Simulation summary

| formula | symmetry | case | functional | remark | result |
|---|---|---|---|---|---|
| InAlPSb | No. 156 | (11-20)-oriented surface, t_film = 6.5 Å | DFT-PBE | - | specific surface energy 0.49 J m⁻² |
| LiAgTa2O6 | R3 | neutral Ta vacancy (site 1 of 2), 40-atom cell, from the pure elements | MACE-MPA-0 (machine-learned potential) | - | E_form 12.99 eV |
| hexagonal-diamond Ge | P63/mmc | In substituting for Ge, 1 in 36 | DFT (r2SCAN) | - | calculated electronic gap between occupied and empty levels 0.000 eV |
| Sc3Al2GaN6 | No. 146 | neutral Ga-on-Sc antisite, 24-atom simulation cell | hybrid DFT (HSE06) | - | calculated widest band gap in the vicinity of the Fermi level 3.963 eV; calculated electronic gap between occupied and empty levels 3.963 eV |
| delta′-NbN | P63/mmc | Bi substituting for Nb, 1 in 18 | DFT (r2SCAN) | - | substitutional energy 6.83 eV |
| ZrTaC2 | No. 166 | - | PET-OMat-S (machine-learned potential) | - | mean atomic volume 12.0 A^3/atom |
| GaAl2P2N | Imm2 | (100) surface, 3.6 Å film | DFT (LDA) | - | EA 4.39 eV |
| TaW | No. 65 | (010)-oriented surface, t_film = 18.5 Å | DFT-PBEsol | doubtful: it includes the strain energy of another functional's geometry | specific surface energy 3.01 J m⁻² |
| Ga2AsSb | No. 160 | Sn at the Sb position (site 2 of 2), 1-in-8 replacement | DFT-PBEsol | doubtful | substitutional energy 0.47 eV |
| In5AlN6 | No. 8 | Hg at the In position (site 4 of 5), 1-in-15 replacement | PW91 | doubtful | M_tot per cell 0.000 μ_B; largest local magnetic moment (spin contribution) 0.000 μ_B |
| chromium | - | thin (001)-oriented layer, thickness of about 10 Å, with substitution of the outermost Cr by Mn | DFT-PBE | doubtful | mean nearest-neighbor separation 2.481 Å; thickness t measured between outermost atomic centres 8.730 Å; distance from a substituent to the closest unsubstituted atom of the slab 2.487 Å |
| CdI2-type magnesium iodide | - | 2D form, thickness of 2 layers | HSE06+D3(BJ) | - | ionization potential (IP) 7.01 eV |
| CsRbAu2Se2 | No. 38 | - | DFT-PBE | - | harmonic mean of the directional hole effective masses 0.861 m₀ |
| W3MoS6Se2 | Pm | P substituting for S (site 5 of 6), 1 in 12 | DFT-PBE | doubtful: it includes the strain energy of another functional's geometry | substitutional energy 1.55 eV |
| HfWO4 | Cmmm | (010) surface, 10.4 Å film | DFT (r2SCAN) | - | mean nearest-neighbor separation 1.981 Å; slab thickness d between the centres of the outermost atoms 9.401 Å; shortest interatomic distance d_min 1.878 Å |
| SiGe3O8 | No. 156 | - | SevenNet-0 (machine-learned potential) | - | mean atomic volume 20.1 A^3/atom |
| Al2Ga6PAs7 | No. 8 | - | MACE-MPA-0 (machine-learned potential) | - | longitudinal wave velocity of the polycrystalline aggregate 5.095 km s⁻¹; polycrystalline transverse sound velocity 2.786 km s⁻¹; Debye temperature from elastic wave velocities 324.2 K |
| Cd2SeS | No. 115 | - | DFT-PBEsol | - | compression modulus 57 GPa |
| Ga3Al3As2Sb4 | No. 8 | - | PET-MAD-S 1.6 (machine-learned potential) | - | formation energy per atom -0.30 eV atom⁻¹ |
| ZnSnN2 | Pca21 | - | PET-MAD-S 1.6 (machine-learned potential) | - | mean atomic volume 13.6 A^3/atom |
| zuktamrurite (iron diphosphide) | - | (010)-oriented surface, t_film = 8.5 Å | r2SCAN+rVV10 | doubtful: it includes the strain energy of another functional's geometry | specific surface energy 2.12 J m⁻² |
| hexagonal delafossite ScCuO2 | - | (11-20)-oriented surface, t_film = 4.9 Å | DFT-PBE | - | mean nearest-neighbor separation 1.888 Å; slab thickness d between the centres of the outermost atoms 3.112 Å; shortest interatomic distance d_min 1.833 Å |
| AuCu3-type ScIn3 | Pm-3m | - | DFT-PBE | doubtful | mean Fermi velocity ⟨vF⟩ 5.895 10⁵ m/s |
| zinc-blende boron phosphide | - | (110)-oriented surface, t_film = 8.0 Å | revPBE | - | EA 5.03 eV |
| CrCo | - | thin (110)-oriented layer, approx. thickness: 9 Å, orientation: {100} (parent cubic basis), substitution: Mn for outermost Cr | DFT-PBEsol | doubtful | density of states N(E) averaged over approximately EF ± 0.2 eV 1.217 states/eV per atom; spin polarisation in the vicinity of the Fermi level -16.99 %; largest local magnetic moment (spin contribution) 2.927 μ_B |
| Ni2Al5 | C2/m | (100) surface, 8.9 Å film | DFT-PBEsol | - | vacuum work function 4.05 eV |
| NiCu2 | Immm | (010) surface, 3.6 Å film | DFT-PBE | - | specific surface energy 1.71 J m⁻² |
| Hf2ZrSn3N8 | No. 1 | neutral missing Sn atom (site 3 of 3), 28-atom simulation cell | DFT-PBEsol | - | calculated widest band gap in the vicinity of the Fermi level 0.771 eV |
| tungsten disulfide | No. 194 | 2D form, thickness of 3 layers | DFT (LDA) | - | cleavage energy Ecl 0.20 J m⁻² |
| Si5GeSn4 | No. 8 | - | vdW-DF-C09 | - | formation energy per atom 0.12 eV atom⁻¹ |
| HfCoNiSi2 | I-4m2 | (100) surface, 3.7 Å film | DFT (r2SCAN) | - | density of states N(E) averaged over approximately EF ± 0.2 eV 0.543 states/eV per atom |
| GeSiCSn | No. 156 | (11-20)-oriented surface, t_film = 7.4 Å | AM05 | - | ionization potential (IP) 4.45 eV |